Calculated properties

Compound; Space group; Case; Theory; Remark; Result
Co2CuSi2; P4/mbm; -; r2SCAN meta-GGA; -; near-Fermi-level density of states (DOS, window half-width ≈ 0.4 eV) 0.317 states/eV per atom
InGaAl₂P₂Sb₂; #8; -; PET-OMAD-S (machine-learned potential); -; compression modulus 59 GPa
Hf₃VTe₈; #166; nanosheet, number of layers: 1; rev-vdW-DF2; doubtful; net magnetization 0.00 Bohr magnetons per atom
Sc₆Au₅Ag; #65; (010) facet, thickness t = 21.5 Å; r2SCAN meta-GGA; -; near-Fermi-level density of states (DOS, window half-width ≈ 0.2 eV) 0.730 states/eV per atom
YClBr₂; #12; -; PET-OMat-S+D3(BJ) (machine-learned potential); -; atomic volume 33.4 Å^3/atom
Pb4SeTe3; Cmmm; -; GGA-PBEsol; -; compression modulus 47 GPa
TiAg2Cu3Al4; Cm; Li substituting for Ag (13-fold site), 1 in 6; r2SCAN+SOC; doubtful: it includes the strain energy of another functional's geometry; energy of substitution -0.36 eV
Ca₂Ni₄ZnP₃; #115; -; r2SCAN meta-GGA; -; near-Fermi-level density of states (DOS, window half-width ≈ 0.4 eV) 0.509 states/eV per atom
BaGeTe₃; #2; -; r2SCAN meta-GGA; doubtful: it relaxed to a cell whose proportions differ from the given one's by over 8%; atomic volume 38.7 Å^3/atom
Zr₃CoNi₂Al₃; -; (101̄0) surface slab, thickness: approx. 12 Å, indexing: ordered cell, substitution: Fe for outermost Ni; optB88-vdW; -; E_vac − E_F 3.42 eV
InAl₄AsSb₄; #160; (112̄0) facet, thickness t = 4.3 Å; HSE06 hybrid DFT; -; calculated energy band gap 2.10 eV
Ga₆AlP₄As₃; #44; Si at the P position (site 2 of 4), substituted fraction x = 1/8; HSE06 hybrid DFT; -; "calculated largest energy gap near the Fermi level 1.555 eV; calculated energy gap between occupied and unoccupied states 0.000 eV"